{"formula": "hexagonal Co1 Ge1 Ti1", "sg": "P-62m, No. 189", "case": "+3.6% biaxial strain in the (0001) plane", "xc": "PBEsol+SOC", "maximum local spin moment [μ_B]": 0.470, "magnitude of the largest atomic orbital magnetic moment [μ_B]": 0.024}